First-principles data

| Compound | Symmetry | Case | Functional | Density of states within about 0.4 eV of the Fermi level [states/eV per atom] |
|---|---|---|---|---|
| Mg2 Pd1 Sr1 | Cmcm | neutral vacant Mg site, 32-atom simulation cell | HSEsol | 0.463 |